## tetragonal NiCu2AsS4 in I-42m, zinc incorporated on the copper sublattice, 1/8 substitution
HSE results
remark: doubtful: it includes the strain energy of another functional's geometry
substitution energy E_sub: -0.77 eV

## monoclinic Sn2Hf2S5Se3 in Pm, arsenic incorporated on the sulfur sublattice (site 2 of 5), 1/10 substitution
GGA-PBEsol results
remark: doubtful: it includes the strain energy of another functional's geometry
substitution energy E_sub: 2.66 eV

## cubic GaRhHfMg in F-43m, indium incorporated on the gallium sublattice, 1/8 substitution
PET-MAD-S 1.6 (machine-learned potential) results
substitution energy E_sub: 0.65 eV

## CsCl-type InRh, titanium incorporated on the rhodium sublattice, 1/16 substitution
PET-OMat-S (machine-learned potential) results
substitution energy E_sub: 1.10 eV

## orthorhombic AlInZnZr in Pmmm, gold incorporated on the zinc sublattice, 1/8 substitution
HSE results
substitution energy E_sub: -0.50 eV

## triclinic selenium disulphide in P1, gallium incorporated on the selenium sublattice (site 1 of 2), 1/12 substitution
PBEsol+D3(BJ) results
remark: doubtful: it includes the strain energy of another functional's geometry
substitution energy E_sub: 0.20 eV

## monoclinic CuIrBa in C2/m, lanthanum incorporated on the barium sublattice, 1/12 substitution
r²SCAN results
substitution energy E_sub: -0.73 eV

## rhombohedral ZrSrPI in R3m, sodium incorporated on the strontium sublattice, 1/7 substitution
r²SCAN results
substitution energy E_sub: 0.76 eV

## orthorhombic VCu2RbS4 in Ama2, chlorine incorporated on the sulfur sublattice (next to 2 Cu and 1 V), 1/16 substitution
HSE results
substitution energy E_sub: -0.29 eV

## V3GaC2 in P63/mmc, Ge substituting for Ga, 1 in 8
r²SCAN results
substitution energy E_sub: 0.31 eV

## In3Ga2AlSb6 in P-4m2, Cd substituting for Ga, 1 in 4
LDA results
remark: doubtful: it includes the strain energy of another functional's geometry
substitution energy E_sub: 0.59 eV

## chalcopyrite copper aluminium disulphide in I-42d, palladium incorporated on the aluminum sublattice, 1/8 substitution
r2SCAN+rVV10 results
remark: doubtful
substitution energy E_sub: 3.48 eV

## orthorhombic AlIn3AsSb3 in Pmm2, cadmium incorporated on the aluminum sublattice, 1/4 substitution
r2SCAN+D4 results
remark: doubtful: it includes the strain energy of another functional's geometry
substitution energy E_sub: 0.49 eV

## D03-ordered triiron aluminide, tantalum incorporated on the iron sublattice (next to 8 Fe), 1/24 substitution
GGA-PBEsol results
substitution energy E_sub: -0.53 eV

## HfRhPtAl in I-4m2, Si substituting for Al, 1 in 8
r²SCAN results
substitution energy E_sub: 1.04 eV

## Heusler MnCo2Si in Fm-3m, Au substituting for Mn, 1 in 8
r²SCAN results
substitution energy E_sub: 2.78 eV